Simulation summary

* Ge5Te6 [R-3m], (01-18) surface: PBEsol vacuum work function 4.7 eV